With r2SCAN+rVV10, we obtain for a neutral In vacancy in Li2Tl3AgIn6Se12 in Cm (In-rich) a formation energy of 3.62 eV. Calculations on a neutral Se vacancy in Ba8Bi3AsSe2 in P21/m (Se-rich) with DFT (r2SCAN) yield a formation energy of 4.64 eV. With DFT (r2SCAN), we obtain for a neutral Co vacancy in Mn3CoSi4 in R3 (Co-rich) a formation energy of 1.54 eV. Calculations on neutral V_{O} in CsBa7Ir12O38 in R3 (O-rich) with DFT (r2SCAN) yield a formation energy of 0.21 eV.